Task: estimate the DFT (r2SCAN) result for Mg₃S₂Se [Cc].
Answer: largest eigenvalue of κ_lat (r2SCAN, phonon BTE, T = 300 K) 14.70 W/mK

Q: What does r2SCAN, from the optical spectrum give for MoNi₈ [I4/mmm]?
A: The Drude plasma frequency is 3.83 eV.

Q: What does r2SCAN+DMFT at 600 K with no U on the anions, paramagnetic, from the conductivity under 0.5 eV give for N₂ScTi₂ [Immm]?
A: The effective plasma frequency ωp from the DMFT optical spectral weight below 0.5 eV is 4.04 eV.

Q: What does hybrid DFT (HSE06) give for LaBiSe3 [Cmcm]?
A: The computed VBM–CBM gap is 1.34 eV.

Task: estimate the r2SCAN+rVV10 result for P₄Sr₃Zn₂ [C2/m].
Answer: shear modulus G 39 GPa and Young's modulus (Y) 97 GPa

Task: estimate the DD-r2SCANH result for BeLiP [P4/nmm].
Answer: difference between the lowest direct and fundamental band gaps (E_dir − Eg) in DD-r2SCANH 0.47 eV

Task: estimate the phonons alone in r2SCAN, at 300 K result for GeLa₂Rh₂ [C2/c].
Answer: r2SCAN electron mean free path at 300 K, including any spin-orbit correction 1.3 nm and r2SCAN electron-phonon resistivity at 300 K, SOC-corrected where applicable 202.49 μΩ cm

Q: What does DFT (r2SCAN) give for Dy4GaS2 [Cmcm]?
A: The bulk modulus K is 81 GPa.

Task: estimate the r2SCAN+rVV10 result for Al2SbP [I-42d].
Answer: κ_lat along the a axis at 300 K from the phonon Boltzmann equation in r2SCAN 32.64 W/mK, lattice contribution to the thermal conductivity along b at 300 K (Boltzmann transport, r2SCAN meta-GGA) 32.64 W/mK, κL along c at 300 K (r2SCAN-BTE) 30.09 W/mK, phonon mean free path at 50% cumulative lattice thermal conductivity at 300 K (BTE, r2SCAN) 536.8 nm, mean κ_lat at 300 K with no phonon–isotope scattering (r2SCAN phonon BTE) 32.17 W/mK and 4-phonon to total scattering rate ratio for heat-carrying modes (phonon BTE, r2SCAN, 300 K) 7.5 %

Q: What does r2SCAN+rVV10 give for a (111̄) slab of Ag₂In₂Se₃Te [C2]?
A: The surface energy σ is 0.43 J/m^2.

Task: estimate the DFT (r2SCAN) result for CaHfPt₂ [P4/mmm].
Answer: total magnetic moment per atom 0.00 μ_B/atom

Q: What does DFT (r2SCAN) give for Au₂BaSr₂ [P2₁/m]?
A: The total magnetic moment per atom is 0.00 μ_B/atom.

Q: What does r2SCAN+U, with HSE06's ε∞ give for Ba₃Mo₂O₇ [I4/mmm]?
A: The static dielectric constant ε0 is 19.7.

Q: What does DFT (r2SCAN) give for HgMgTe₂ [R3m] (temperature: 900, carriers: electrons, doping: 19)?
A: The effective phonon energy for polar optical scattering is 15 meV and the AMSET input longitudinal modulus is 57 GPa.

Q: What does DFT (r2SCAN) give for a (010) slab of CeHf₇O₁₆ [P1]?
A: The surface energy σ is 1.30 J/m^2.

Q: What does DFT (r2SCAN) give for Ba₅O₆Sc [C2/m]?
A: The total magnetic moment per atom is 0.00 μ_B/atom.